Within HSE06, sulfur incorporated on the oxygen sublattice (SO) in monoclinic zirconia (charge +3, spin 1/2, on the O site with 3 Zr at a mean 2.09 Å, about C1 symmetry, nucleus: S with 1 O at 1.64 Å and 4 Zr at 2.52 to 3.09 Å, part of the defect and with the most spin) (remark: this charge is never the stable one; the isotropic part lacks core polarization) is found to have an isotropic ³³S hyperfine coupling a of 97.2 MHz and an axial ³³S hyperfine coupling b (A∥ = a + 2b) of 60.4 MHz.
Within HSE06, sulfur incorporated on the oxygen sublattice adjacent to gallium incorporated on the silicon sublattice (SO–GaSi) in quartz (silica) (P3₂21, trigonal) (charge +2, spin 1/2, about C1 symmetry, nucleus: S with 1 O at 1.58 Å and 1 Si at 2.35 Å, part of the defect and with the most spin) (remark: the isotropic part lacks core polarization) is found to have an isotropic ³³S hyperfine coupling a of 36.2 MHz and an axial ³³S hyperfine coupling b (A∥ = a + 2b) of 80.1 MHz.
Within r²SCAN on HSE06 geometries, a gallium monovacancy adjacent to sulfur incorporated on the nitrogen sublattice (VGa–SN) in hexagonal gallium nitride (charge 0, spin 1, about C1 symmetry, nucleus: S with 3 Ga at 2.25 to 2.29 Å, part of the defect, 3.07 Å from the atom with the most spin) (remark: the isotropic part lacks core polarization) is found to have an isotropic ³³S hyperfine coupling a of 16.0 MHz and an axial ³³S hyperfine coupling b (A∥ = a + 2b) of 2.17 MHz.
Within HSE06, sulfur incorporated on the nitrogen sublattice adjacent to carbon incorporated on the boron sublattice (SN–CB) in cubic boron nitride (charge +1, spin 1/2, about C3v symmetry, nucleus: S with 3 B at 1.77 Å and 1 C at 1.99 Å, part of the defect, 1.99 Å from the atom with the most spin) (remark: the isotropic part lacks core polarization) is found to have an isotropic ³³S hyperfine coupling a of 158 MHz and an axial ³³S hyperfine coupling b (A∥ = a + 2b) of 16.5 MHz.